Computed values

When Sc2InGaN4 (P3m1) (ordering with P3m1 symmetry, 40% of pairs unlike) is calculated with PBE, the lattice parameter along the a axis is 3.486 angstrom, the c-axis length is 10.84 angstrom, the D_calc is 4.808 g/cm3 and the ⟨dNN⟩ is 2.067 angstrom.

When MgZnSSe (P3m1) (+2.4% (0001) biaxial strain, out-of-plane dimension fixed) is calculated with GLLB-SC, the effective mass of electrons is 0.18 m_0.

When SnSi4C3Ge2 (P3m1) is calculated with PBEsol, the DOS near EF (about ±0.2 eV) is 0.142 states/eV per atom.

We ran SevenNet-0 (machine-learned potential) on W (Im-3m) and found that its bulk modulus B is 300 GPa. In experiments on it, the bulk modulus is 311 GPa (293 K).